Simulation summary

At the GGA-PBEsol level, the (100) surface plane of ScMn2Al5 (#139) (5.9 Å thick film) shows a WF of 4.32 eV.

According to r²SCAN, the (110) surface plane of RhPt2Al3 (#123) (6.2 Å thick film) has a WF of 4.97 eV.

According to GGA-PBEsol, a (100) film of HfAgZn (about 8 Å thick (on the ordered crystal's own axes), with Cu for the outermost Ag) has a WF of 3.92 eV.

At the GGA-PBEsol level, the (10-10) surface plane of YAuIn (#189) (19.8 Å thick film) shows a WF of 3.61 eV.

According to r²SCAN, the (110) surface plane of PtSbSe (#31) (9.6 Å thick film) has a WF of 4.77 eV.

At the r²SCAN level, a (001) film of EuVO4 (approximately 11 Å thick, with S on the outermost O sites) shows a WF of 5.19 eV.

At the GGA-PBEsol level, a (11-20) film of Ni2AgIn2 (approximately 9 Å thick, with Co on the outermost Ag sites) shows a WF of 4.50 eV.

According to HSE, the (001) surface of Pt6Cu5Sb (Immm) (5.9 Å film) (remark: doubtful) has a WF of 5.01 eV.

According to r2SCAN+rVV10, the (100) surface of YNi2Zn4 (I4/mmm) (9.5 Å film) has a WF of 4.15 eV.

At the GGA-PBEsol level, the (10-11) surface of In2Au2Sn (P-3m1) (10.1 Å film) shows a WF of 4.41 eV.

According to r²SCAN, the (110) surface plane of Ti4FePd3 (#123) (6.0 Å thick film) has a WF of 4.12 eV.

At the HSE level, the (001) surface plane of Y4CoPd (#15) (10.2 Å thick film) shows a WF of 2.98 eV.

At the r²SCAN level, the (101) surface plane of ordered CoIn0.2Al0.8 (#123) (11.1 Å thick film) (remark: doubtful) shows a WF of 3.97 eV.

At the HSE level, the (110) surface plane of Sc3TiIr4 (#123) (8.7 Å thick film) shows a WF of 4.27 eV.

At the GGA-PBEsol level, a (110) film of CaNbRh2 (~9 Å thick, indexed on the ordered crystal's axes, outermost Ca replaced by Li) shows a WF of 4.11 eV.

At the r2SCAN+SOC level, the (110) surface of W3RuIr2 (P4/mmm) (7.8 Å film) shows a WF of 4.82 eV.

At the r²SCAN level, the (110) surface plane of YbPtSb (#216) (11.5 Å thick film) shows a WF of 3.65 eV.

According to HSE, the (110) surface plane of La2RhSn4 (#38) (4.8 Å thick film) has a WF of 3.44 eV.

According to SOGGA, the (11-20) surface plane of Ti4C2PSe (#187) (8.0 Å thick film) has a WF of 4.19 eV.

According to r2SCAN+D3(BJ)-ATM, the (010) surface plane of SrRh2B2 (#70) (9.3 Å thick film) has a WF of 3.81 eV.

At the GGA-PBEsol level, the (110) surface of TiAu2Al (Fm-3m) (9.0 Å film) shows a WF of 4.67 eV.

According to HSE, a (10-10) film of Mg5Bi (~8 Å thick ({11-20} of the parent hexagonal lattice)) has a WF of 3.40 eV.

At the r2SCAN+D3(BJ)-ATM level, the (010) surface plane of VWAsP (#31) (5.7 Å thick film) shows a WF of 4.96 eV.

According to v2-sregTM, a (001) film of Sc4TiSb5 (about 14 Å thick ({100} on the underlying cubic axes)) has a WF of 4.22 eV.